First-principles data

r2SCAN+rVV10 gives a rutile cell of 8 TiO$_2$ formula units in which germanium replaces 7 of the titanium atoms (single quasi-random supercell, zero stress) (remark: not checked against measurements) an energy relative to 0.125 rutile TiO2 + 0.875 rutile GeO2 of 40.1 meV per formula unit.